Calculated properties

Calculations on a free-standing (001) slab of monoclinic (P21/c) ZrO2 with 6 cation layers ((2×1) slab cell, clean, 2 Sc-for-Zr substitution and 1 V_O per 54 Å² surface unit cell, dopants at the slab centre) with r²SCAN on r²SCAN+rVV10 geometries (remark: not checked against measurements; the doped film is only metastable; includes a rearrangement of a face) yield a solution energy of Sc taking up bixbyite Sc2O3 and giving off monoclinic ZrO2 of 0.655 eV per Sc and a magnitude of the doping-induced change in the vacuum-level step of 0.25 eV.